crystal & symmetry & theory & remark & energy relative to the composition-weighted average of NiCu$_2$Sn$_4$ and NiCu$_2$Sb$_4$ in their R$\bar{3}$m forms [meV per atom] \\
\hline
Ni$_2$Cu$_4$SnSb$_7$ & Pm, no. 6 & SOGGA11 & doubtful: it includes the strain energy of another functional's geometry & 47.29 \\